Relaxed structures from a DFT study of NO adsorbed on Mo(110) precovered with 2.9 (CH3)3CN per nm²

They can include metastable forms and reference structures, such as a clean host or a free molecule. Learned potentials proposed many of the starting structures, and made any amorphous part.

A slab (C20H45Mo100N6O), relaxed in rev-vdW-DF2 with the first 50 atoms held:
172
Lattice="13.6343 0 0 -4.5448 12.8545 0 0 0 25" pbc="T T F"
Mo 0 0 6
Mo 2.727 0 6
Mo 5.454 0 6
Mo 8.181 0 6
Mo 10.907 0 6
Mo -0.909 2.571 6
Mo 1.818 2.571 6
Mo 4.545 2.571 6
Mo 7.272 2.571 6
Mo 9.998 2.571 6
Mo -1.818 5.142 6
Mo 0.909 5.142 6
Mo 3.636 5.142 6
Mo 6.363 5.142 6
Mo 9.089 5.142 6
Mo -2.727 7.713 6
Mo 0 7.713 6
Mo 2.727 7.713 6
Mo 5.454 7.713 6
Mo 8.181 7.713 6
Mo -3.636 10.284 6
Mo -0.909 10.284 6
Mo 1.818 10.284 6
Mo 4.545 10.284 6
Mo 7.272 10.284 6
Mo 0.909 1.286 8.226
Mo 3.636 1.286 8.226
Mo 6.363 1.286 8.226
Mo 9.089 1.286 8.226
Mo 11.816 1.286 8.226
Mo 0 3.856 8.226
Mo 2.727 3.856 8.226
Mo 5.454 3.856 8.226
Mo 8.181 3.856 8.226
Mo 10.907 3.856 8.226
Mo -0.909 6.427 8.226
Mo 1.818 6.427 8.226
Mo 4.545 6.427 8.226
Mo 7.272 6.427 8.226
Mo 9.999 6.427 8.226
Mo -1.818 8.998 8.226
Mo 0.909 8.998 8.226
Mo 3.636 8.998 8.226
Mo 6.363 8.998 8.226
Mo 9.089 8.998 8.226
Mo -2.727 11.569 8.226
Mo 0 11.569 8.226
Mo 2.727 11.569 8.226
Mo 5.454 11.569 8.226
Mo 8.181 11.569 8.226
Mo 0.002 0.03 10.431
Mo 7.274 2.577 10.45
Mo 0.91 5.147 10.395
Mo 9.073 5.137 10.443
Mo -0.878 10.296 10.373
Mo 4.567 10.28 10.445
Mo 6.372 12.824 10.44
Mo 2.72 0 10.458
Mo 5.453 0.014 10.477
Mo 8.183 0.008 10.469
Mo 1.81 2.591 10.451
Mo 4.538 2.563 10.452
Mo 10.015 2.55 10.454
Mo 12.716 2.569 10.455
Mo -1.817 5.143 10.478
Mo 3.624 5.127 10.476
Mo 6.36 5.144 10.475
Mo 0 7.709 10.482
Mo 2.73 7.715 10.473
Mo 5.444 7.704 10.454
Mo 8.185 7.738 10.472
Mo 10.898 7.706 10.453
Mo -3.627 10.281 10.488
Mo 1.832 10.277 10.476
Mo 7.289 10.274 10.472
Mo 11.841 1.246 12.65
Mo 0.948 1.264 12.584
Mo 3.586 1.332 12.627
Mo 9.064 1.264 12.579
Mo 8.236 3.785 12.591
Mo 10.89 3.809 12.612
Mo 0.009 3.893 12.634
Mo 2.73 3.876 12.595
Mo -0.89 6.381 12.647
Mo 9.979 6.406 12.626
Mo 4.526 6.456 12.588
Mo 0.905 9.034 12.639
Mo -1.758 9.094 12.59
Mo 2.809 11.505 12.595
Mo -2.729 11.587 12.552
Mo 0.03 11.575 12.618
Mo 5.413 11.59 12.603
Mo 8.185 11.579 12.63
Mo 6.332 1.255 12.687
Mo 5.471 3.872 12.663
Mo 1.762 6.399 12.655
Mo 7.272 6.396 12.656
Mo 3.648 8.999 12.695
Mo 6.359 8.967 12.673
Mo 9.076 8.962 12.779
N 4.866 0.335 13.95
N 12.344 2.857 13.919
N 6.951 4.722 13.935
N 2.288 7.959 13.946
N 10.691 8.122 13.863
N 7.674 10.026 13.966
O 11.189 6.801 14.269
H 6.161 11.913 15.111
H -0.612 10.994 15.298
H 8.782 12.106 15.349
C 4.709 0.193 15.431
H 0.478 1.427 15.356
C 12.456 2.849 15.412
C 7.088 4.724 15.422
H 8.155 6.618 15.374
C 2.206 7.889 15.441
C 7.575 10.283 15.438
H -1.868 12.257 15.361
H 6.652 2.594 15.535
H 8.378 2.979 15.543
H 0.988 3.135 15.478
H -0.72 4.978 15.54
H 9.207 5.197 15.462
H 1.445 5.848 15.495
H 0.019 7.907 15.496
H 0.779 9.524 15.534
H 5.404 10.336 15.483
H 11.632 0.851 15.637
H 3.169 1.713 15.632
H 3.218 5.959 15.579
H 1.841 11.681 15.615
H 10.411 2.146 15.683
H 11.184 4.602 15.671
H 5.569 6.254 15.658
H 4.325 8.29 15.731
H 3.294 9.747 15.728
H 9.711 10.623 15.692
C 6.249 10.994 15.725
H 6.839 0.531 15.82
C 0.235 2.405 15.815
H 4.811 2.361 15.76
H 4.942 4.59 15.763
C 8.259 5.622 15.822
C -0.879 11.962 15.751
C 7.393 3.307 15.914
C 2.283 6.432 15.91
H 6.817 8.29 15.851
C 0.868 8.487 15.891
C 8.762 11.145 15.891
C 4.179 1.507 16.023
C 11.431 1.871 15.994
C -1.444 4.257 15.952
C 5.786 5.242 16.038
C 1.513 12.645 16.041
H 8.586 8.47 16.058
C 3.353 8.696 16.053
C 7.614 8.962 16.203
H 6.172 11.294 16.783
H -0.963 11.823 16.841
H 0.315 2.295 16.909
H 8.316 5.733 16.918
H 7.398 3.269 17.016
H 2.23 6.38 17.01
H 0.803 8.498 16.991
H 8.693 11.355 16.971
H 4.119 1.434 17.122
H 11.478 1.869 17.095
H -1.367 4.269 17.051
H 5.854 5.287 17.137
H 1.433 12.531 17.134
H 3.308 8.668 17.154
H 7.471 9.139 17.281

A slab (C20H45Mo100N6O), relaxed in rev-vdW-DF2 with the first 50 atoms held:
172
Lattice="13.6343 0 0 -4.5448 12.8545 0 0 0 25" pbc="T T F"
Mo 0 0 6
Mo 2.727 0 6
Mo 5.454 0 6
Mo 8.181 0 6
Mo 10.907 0 6
Mo -0.909 2.571 6
Mo 1.818 2.571 6
Mo 4.545 2.571 6
Mo 7.272 2.571 6
Mo 9.998 2.571 6
Mo -1.818 5.142 6
Mo 0.909 5.142 6
Mo 3.636 5.142 6
Mo 6.363 5.142 6
Mo 9.089 5.142 6
Mo -2.727 7.713 6
Mo 0 7.713 6
Mo 2.727 7.713 6
Mo 5.454 7.713 6
Mo 8.181 7.713 6
Mo -3.636 10.284 6
Mo -0.909 10.284 6
Mo 1.818 10.284 6
Mo 4.545 10.284 6
Mo 7.272 10.284 6
Mo 0.909 1.286 8.226
Mo 3.636 1.286 8.226
Mo 6.363 1.286 8.226
Mo 9.089 1.286 8.226
Mo 11.816 1.286 8.226
Mo 0 3.856 8.226
Mo 2.727 3.856 8.226
Mo 5.454 3.856 8.226
Mo 8.181 3.856 8.226
Mo 10.907 3.856 8.226
Mo -0.909 6.427 8.226
Mo 1.818 6.427 8.226
Mo 4.545 6.427 8.226
Mo 7.272 6.427 8.226
Mo 9.999 6.427 8.226
Mo -1.818 8.998 8.226
Mo 0.909 8.998 8.226
Mo 3.636 8.998 8.226
Mo 6.363 8.998 8.226
Mo 9.089 8.998 8.226
Mo -2.727 11.569 8.226
Mo 0 11.569 8.226
Mo 2.727 11.569 8.226
Mo 5.454 11.569 8.226
Mo 8.181 11.569 8.226
Mo 0.002 0.027 10.433
Mo 7.27 2.583 10.446
Mo 0.896 5.136 10.382
Mo 9.067 5.141 10.443
Mo -0.87 10.288 10.377
Mo 4.568 10.298 10.435
Mo 6.375 12.831 10.439
Mo 5.456 0.014 10.476
Mo 8.181 0.013 10.468
Mo 1.814 2.586 10.454
Mo 4.536 2.565 10.456
Mo 10.013 2.553 10.452
Mo 12.715 2.565 10.456
Mo 3.622 5.133 10.488
Mo 11.812 5.142 10.476
Mo 6.347 5.152 10.488
Mo 0.002 7.707 10.479
Mo 2.736 7.711 10.454
Mo 5.437 7.703 10.466
Mo 8.178 7.738 10.476
Mo 10.897 7.703 10.452
Mo -3.624 10.278 10.488
Mo 1.835 10.274 10.477
Mo 7.291 10.274 10.475
Mo -1.82 12.85 10.46
Mo -2.722 11.582 12.55
Mo 0.954 1.251 12.584
Mo 3.602 1.319 12.634
Mo 9.061 1.277 12.578
Mo 8.226 3.791 12.588
Mo 10.879 3.815 12.614
Mo -0.005 3.881 12.627
Mo 2.733 3.86 12.597
Mo -0.902 6.384 12.647
Mo 1.732 6.35 12.614
Mo 9.972 6.404 12.626
Mo 0.94 9.003 12.639
Mo -1.744 9.082 12.585
Mo 2.808 11.515 12.617
Mo 0.037 11.554 12.611
Mo 5.414 11.614 12.592
Mo 8.185 11.584 12.635
Mo 6.335 1.261 12.674
Mo 11.847 1.254 12.653
Mo 5.456 3.897 12.666
Mo 7.239 6.402 12.662
Mo 4.432 6.519 12.679
Mo 6.369 8.979 12.675
Mo 3.675 9.066 12.66
Mo 9.091 8.959 12.771
N 4.902 0.302 13.942
N 12.324 2.875 13.924
N 6.952 4.722 13.939
N 2.715 7.66 13.894
N 10.694 8.133 13.865
N 7.71 10.013 13.966
O 11.179 6.805 14.268
H 1.173 9.435 15.158
H 6.229 11.902 15.165
H 0.452 1.411 15.333
H 0.292 7.867 15.28
H -0.435 10.893 15.302
C 4.778 0.131 15.423
C 12.458 2.864 15.413
C 7.117 4.689 15.423
H 9.242 5.128 15.435
H 8.212 6.568 15.402
C 2.477 7.708 15.383
C 7.637 10.26 15.442
H -1.757 12.09 15.361
H 8.83 12.091 15.352
H 6.632 2.573 15.507
H 8.368 2.91 15.476
H 0.997 3.109 15.452
H -0.672 4.984 15.533
H 1.532 5.752 15.481
H 5.468 10.326 15.507
H 11.597 0.883 15.647
C 1.157 8.441 15.65
H 1.964 11.68 15.56
H 3.175 1.575 15.674
H 10.404 2.203 15.716
H 11.228 4.646 15.696
H 5.605 6.212 15.699
H 3.596 9.531 15.701
H 9.777 10.609 15.655
C -0.752 11.849 15.748
H 6.903 0.543 15.786
H 4.788 2.3 15.771
C 0.234 2.393 15.797
H 4.989 4.545 15.813
C 8.309 5.56 15.824
H 3.286 5.713 15.757
H 4.587 8.056 15.814
H 6.9 8.257 15.842
C 6.319 10.972 15.758
C 7.403 3.257 15.88
C 8.829 11.123 15.88
C 4.203 1.413 16.041
C 11.422 1.907 16.01
C -1.404 4.278 15.959
C 2.373 6.289 15.951
H 8.669 8.448 16.026
C 1.607 12.626 16.006
C 5.833 5.201 16.073
C 3.606 8.488 16.056
C 7.696 8.932 16.192
H 1.014 8.621 16.728
H 6.255 11.243 16.825
H -0.826 11.711 16.84
H 0.326 2.278 16.89
H 8.386 5.641 16.921
H 7.437 3.197 16.98
H 2.199 6.325 17.038
H 8.782 11.319 16.964
H 4.17 1.33 17.14
H 11.486 1.901 17.11
H -1.306 4.288 17.056
H 1.548 12.491 17.098
H 5.925 5.243 17.17
H 3.48 8.492 17.151
H 7.567 9.094 17.274

A slab (C20H45Mo100N6O), relaxed in rev-vdW-DF2 with the first 50 atoms held:
172
Lattice="13.6343 0 0 -4.5448 12.8545 0 0 0 25" pbc="T T F"
Mo 0 0 6
Mo 2.727 0 6
Mo 5.454 0 6
Mo 8.181 0 6
Mo 10.907 0 6
Mo -0.909 2.571 6
Mo 1.818 2.571 6
Mo 4.545 2.571 6
Mo 7.272 2.571 6
Mo 9.998 2.571 6
Mo -1.818 5.142 6
Mo 0.909 5.142 6
Mo 3.636 5.142 6
Mo 6.363 5.142 6
Mo 9.089 5.142 6
Mo -2.727 7.713 6
Mo 0 7.713 6
Mo 2.727 7.713 6
Mo 5.454 7.713 6
Mo 8.181 7.713 6
Mo -3.636 10.284 6
Mo -0.909 10.284 6
Mo 1.818 10.284 6
Mo 4.545 10.284 6
Mo 7.272 10.284 6
Mo 0.909 1.286 8.226
Mo 3.636 1.286 8.226
Mo 6.363 1.286 8.226
Mo 9.089 1.286 8.226
Mo 11.816 1.286 8.226
Mo 0 3.856 8.226
Mo 2.727 3.856 8.226
Mo 5.454 3.856 8.226
Mo 8.181 3.856 8.226
Mo 10.907 3.856 8.226
Mo -0.909 6.427 8.226
Mo 1.818 6.427 8.226
Mo 4.545 6.427 8.226
Mo 7.272 6.427 8.226
Mo 9.999 6.427 8.226
Mo -1.818 8.998 8.226
Mo 0.909 8.998 8.226
Mo 3.636 8.998 8.226
Mo 6.363 8.998 8.226
Mo 9.089 8.998 8.226
Mo -2.727 11.569 8.226
Mo 0 11.569 8.226
Mo 2.727 11.569 8.226
Mo 5.454 11.569 8.226
Mo 8.181 11.569 8.226
Mo 4.524 2.576 10.442
Mo 6.368 5.191 10.406
Mo -2.715 7.704 10.44
Mo -0.894 10.267 10.448
Mo 7.259 10.299 10.412
Mo -1.835 12.843 10.429
Mo 3.643 12.851 10.408
Mo 5.462 0 10.47
Mo 13.63 0.004 10.474
Mo 1.817 2.583 10.471
Mo 7.267 2.57 10.477
Mo 10.001 2.572 10.477
Mo 12.723 2.561 10.451
Mo -1.788 5.128 10.458
Mo 0.92 5.137 10.483
Mo 3.621 5.144 10.464
Mo 9.111 5.138 10.453
Mo 0.019 7.681 10.454
Mo 2.742 7.711 10.46
Mo 5.45 7.719 10.477
Mo 8.179 7.736 10.457
Mo 1.819 10.276 10.473
Mo 4.551 10.296 10.471
Mo 9.987 10.285 10.457
Mo 6.349 12.843 10.474
Mo 0.847 1.23 12.644
Mo 6.38 1.237 12.642
Mo 3.648 1.252 12.613
Mo 11.806 1.29 12.584
Mo 5.483 3.918 12.582
Mo 8.143 3.906 12.604
Mo -0.929 6.434 12.624
Mo 7.314 6.418 12.602
Mo 10.014 6.422 12.559
Mo -1.805 8.983 12.564
Mo 3.633 8.994 12.584
Mo 9.107 8.997 12.566
Mo -2.684 11.524 12.608
Mo -0.056 11.593 12.621
Mo 5.452 11.57 12.606
Mo 9.047 1.259 12.666
Mo -0.011 3.809 12.676
Mo 2.739 3.821 12.675
Mo 10.879 3.813 12.687
Mo 1.838 6.42 12.684
Mo 4.561 6.452 12.698
Mo 0.934 9.018 12.663
Mo 6.399 9.035 12.657
Mo 8.169 11.531 12.66
Mo 2.734 11.591 12.657
N 5.034 2.449 13.844
N 9.389 2.899 13.949
N 0.444 5.445 13.938
N 6.032 7.408 13.944
N 1.307 10.698 13.944
N -4.014 12.41 13.945
O 3.614 2.496 14.274
H 7.118 2.241 15.444
C 9.223 2.843 15.438
H 7.358 3.995 15.37
C 0.398 5.422 15.435
H 7.833 6.004 15.386
C 6.189 7.441 15.434
H 8.361 7.702 15.446
C 1.342 10.769 15.436
C -3.989 12.347 15.438
H 9.054 0.667 15.506
H -0.49 3.426 15.45
H -1.755 5.766 15.468
H 6.702 9.559 15.5
H 8.827 10.327 15.529
H -3.031 10.382 15.507
H 0.355 12.723 15.527
H 2.131 12.798 15.499
H 12.838 1.174 15.618
H 1.769 1.297 15.646
H 1.778 7.096 15.613
H -0.786 7.246 15.569
H 2.758 9.128 15.551
H -0.796 10.403 15.626
H 3.506 10.751 15.585
H 7.487 12.432 15.648
H -1.838 12.649 15.551
H 10.71 1.287 15.709
H 1.277 3.448 15.679
H 9.807 4.923 15.7
H 2.543 5.484 15.711
H 5.269 5.476 15.676
H 0.209 8.939 15.707
H 4.969 9.222 15.706
C 7.75 3.063 15.809
H 4.146 6.855 15.82
C 7.605 6.992 15.816
H 11.144 3.752 15.852
C 0.341 3.972 15.928
C -0.841 6.197 15.897
C 2.649 10.155 15.939
C 9.704 10.883 15.898
C 1.27 12.233 15.892
C 12.918 0.138 15.986
C 1.787 0.242 15.957
C 9.659 1.472 15.959
C 1.659 6.071 16.001
C 5.974 8.865 15.954
C 0.151 9.995 16.008
C 10.084 3.929 16.081
C 5.157 6.503 16.062
H 7.643 3.127 16.904
H 7.697 6.918 16.913
H 0.2 3.936 17.02
H -0.925 6.18 16.996
H 6.101 8.899 17.049
H 2.676 10.118 17.04
H 9.719 10.829 16.999
H 1.286 12.292 16.992
H 1.83 0.2 17.057
H 12.923 0.158 17.087
H 9.543 1.419 17.053
H 1.615 6.117 17.102
H 0.144 10.046 17.108
H 9.963 3.926 17.177
H 5.263 6.479 17.159

A slab (C20H45Mo100N6O), relaxed in rev-vdW-DF2 with the first 50 atoms held:
172
Lattice="13.6343 0 0 -4.5448 12.8545 0 0 0 25" pbc="T T F"
Mo 0 0 6
Mo 2.727 0 6
Mo 5.454 0 6
Mo 8.181 0 6
Mo 10.907 0 6
Mo -0.909 2.571 6
Mo 1.818 2.571 6
Mo 4.545 2.571 6
Mo 7.272 2.571 6
Mo 9.998 2.571 6
Mo -1.818 5.142 6
Mo 0.909 5.142 6
Mo 3.636 5.142 6
Mo 6.363 5.142 6
Mo 9.089 5.142 6
Mo -2.727 7.713 6
Mo 0 7.713 6
Mo 2.727 7.713 6
Mo 5.454 7.713 6
Mo 8.181 7.713 6
Mo -3.636 10.284 6
Mo -0.909 10.284 6
Mo 1.818 10.284 6
Mo 4.545 10.284 6
Mo 7.272 10.284 6
Mo 0.909 1.286 8.226
Mo 3.636 1.286 8.226
Mo 6.363 1.286 8.226
Mo 9.089 1.286 8.226
Mo 11.816 1.286 8.226
Mo 0 3.856 8.226
Mo 2.727 3.856 8.226
Mo 5.454 3.856 8.226
Mo 8.181 3.856 8.226
Mo 10.907 3.856 8.226
Mo -0.909 6.427 8.226
Mo 1.818 6.427 8.226
Mo 4.545 6.427 8.226
Mo 7.272 6.427 8.226
Mo 9.999 6.427 8.226
Mo -1.818 8.998 8.226
Mo 0.909 8.998 8.226
Mo 3.636 8.998 8.226
Mo 6.363 8.998 8.226
Mo 9.089 8.998 8.226
Mo -2.727 11.569 8.226
Mo 0 11.569 8.226
Mo 2.727 11.569 8.226
Mo 5.454 11.569 8.226
Mo 8.181 11.569 8.226
Mo -0.907 2.575 10.393
Mo 7.279 2.578 10.444
Mo 9.101 5.142 10.388
Mo 2.743 7.711 10.444
Mo -0.898 10.263 10.394
Mo 4.555 10.264 10.44
Mo 7.275 10.305 10.44
Mo 0.882 12.835 10.426
Mo -0.004 0.014 10.453
Mo 8.171 0.006 10.512
Mo 10.891 0.007 10.476
Mo 1.81 2.575 10.457
Mo 4.569 2.556 10.499
Mo 9.999 2.567 10.48
Mo 0.921 5.145 10.478
Mo 3.631 5.111 10.451
Mo 6.359 5.135 10.479
Mo 11.818 5.131 10.47
Mo -2.725 7.706 10.472
Mo 0.016 7.714 10.476
Mo 5.448 7.713 10.465
Mo 8.184 7.722 10.474
Mo -3.629 10.28 10.464
Mo 1.821 10.278 10.46
Mo -1.815 12.842 10.46
Mo 7.362 6.441 12.55
Mo 0.882 1.268 12.576
Mo 3.563 1.294 12.641
Mo 11.843 1.316 12.623
Mo 0.002 3.801 12.646
Mo 8.25 3.907 12.607
Mo 10.922 3.89 12.577
Mo -0.899 6.425 12.608
Mo 10.003 6.434 12.65
Mo -1.794 9.02 12.642
Mo 0.906 8.967 12.59
Mo 3.624 8.987 12.629
Mo -0.025 11.514 12.621
Mo 2.802 11.487 12.571
Mo 8.229 11.509 12.589
Mo -2.726 11.555 12.567
Mo 6.287 1.153 12.724
Mo 2.782 3.849 12.653
Mo 5.461 3.931 12.677
Mo 1.807 6.402 12.665
Mo 4.568 6.419 12.651
Mo 6.366 9.04 12.668
Mo 9.072 9.019 12.656
Mo 5.492 11.599 12.68
Mo 9.093 1.335 12.756
N 7.522 2.207 13.845
N 5.048 8.028 13.93
N 10.48 8.045 13.934
N 4.819 0.259 13.95
N 10.508 0.394 13.969
N 1.356 4.752 13.953
O 7.038 3.548 14.25
H 2.22 11.892 15.328
C 4.849 0.076 15.437
H -0.219 3.06 15.418
C 1.275 4.637 15.447
H -1.259 6.86 15.42
C 5.071 8.026 15.426
C 10.527 7.98 15.427
H 0.812 10.8 15.42
H -1.487 11.695 15.434
C 10.633 0.442 15.46
H 12.817 0.436 15.5
H 11.331 2.51 15.456
H 2.206 2.672 15.512
H -0.917 4.697 15.524
H 10.108 5.84 15.549
H 4.429 5.934 15.493
H 2.891 8.237 15.485
H 6.256 9.851 15.546
H 7.542 11.667 15.453
H 3.365 4.023 15.606
H 6.179 6.161 15.644
H 8.652 6.858 15.56
H 7.208 8.351 15.614
H -1.023 8.621 15.572
H 8.977 9.508 15.636
H 3.779 9.76 15.643
H 2.73 0.57 15.682
H 9.575 2.337 15.702
H 0.819 6.761 15.658
H -3 10.136 15.705
H 4.894 11.491 15.698
H 8.52 0.156 15.837
H 4.781 2.226 15.779
C 1.225 11.754 15.79
H 6.412 1.533 15.901
C 10.556 1.898 15.942
C 2.37 3.678 15.929
C -0.082 4.061 15.862
H 2.518 6.334 15.939
C 5.202 6.584 15.932
C 9.689 6.791 15.921
C -1.662 7.777 15.881
C 3.784 8.697 15.928
C 6.272 8.824 15.939
C -1.116 12.61 15.925
C 7.433 12.683 15.874
C 9.991 9.296 16.006
C 5.351 1.352 16.123
C 1.487 6.005 16.094
C 4.927 12.52 16.084
H 1.364 11.678 16.881
H 10.705 1.945 17.033
H 2.366 3.609 17.029
H -0.14 3.962 16.958
H 5.114 6.543 17.03
H 9.675 6.756 17.022
H -1.603 7.663 16.976
H 3.711 8.632 17.026
H 6.266 8.87 17.041
H -1.12 12.453 17.016
H 7.509 12.611 16.971
H 9.96 9.248 17.107
H 5.233 1.262 17.214
H 1.303 5.954 17.18
H 5.028 12.481 17.181
